Calculated properties

* A-type La2O3, Y-for-La substitution complexed with a vacant O site, charge -1, spin 1/2, on the O site with 6 La at a mean 2.73 Å, about C1 symmetry, nucleus: La with 7 O at 2.31 to 2.76 Å, 3.96 Å from the atom with the most spin: HSE06 (remark: this charge is never the stable one; the defect's images may have set the spin's place; the isotropic part lacks core polarization) lanthanum-139 principal hyperfine constant closest to zero 15.1 MHz, intermediate-magnitude principal value of the ¹³⁹La hyperfine tensor 15.6 MHz, ¹³⁹La A-tensor principal component (largest in magnitude) 16.2 MHz